Calculated properties

Within DFT (PBEsol), SnAuHf (F-43m) is found to have a density of states within about 0.2 eV of the Fermi level of 0.690 states/eV per atom, a mean Fermi velocity of 4.435 10⁵ m/s, a shear modulus (Hill average) of 23.71 GPa, a Young's modulus (Hill average) of 66.76 GPa, an elastic constant C11 of 146.0 GPa and an elastic constant C12 of 107.7 GPa.
ZnHf (P4/nmm) was studied in hybrid DFT (HSE06), where its density of states within about 0.2 eV of the Fermi level equals 0.505 states/eV per atom and its mean Fermi velocity equals 4.642 10⁵ m/s.